- ZnCdSe2 [Pmn21]: PET-MAD-S 1.6 (machine-learned potential) mixing enthalpy with respect to P42/mnm ZnSe and P42/mnm CdSe 15.66 meV atom⁻¹